Simulation summary

AlRu (space group Pm-3m), Cl_i migration
functional: RPBE on rescaled r2SCAN geometries
remark: not checked against measurements; the small cell strains the saddle, raising its energy
E_m (3D diffusion, without ZPE): 1.21 eV
ZPE-corrected 3D migration barrier (ZPE from r2SCAN): 1.19 eV